hexagonal antiperovskite Ba3SbN (P63/mmc), neutral Sb vacancy, Sb-rich by r²SCAN+rVV10 => formation energy E_f 4.32 eV
La4Cu6MnS10 (P-1), neutral La vacancy (V(La)), 2i site at (0.22, 0.43, 0.67), La-rich conditions by DFT (r2SCAN) => formation energy E_f 7.09 eV
C6H8CdCl2N2 (P21/m), neutral C vacancy (V(C)), Wyckoff 4f, x = 0.21, y = 0.16, z = 0.52, carbon-rich growth conditions by r²SCAN+rVV10 => formation energy E_f 0.74 eV
rhombohedral GaMo4S8, neutral Ga vacancy (V(Ga)), Ga-rich by DFT (r2SCAN) => formation energy E_f 3.19 eV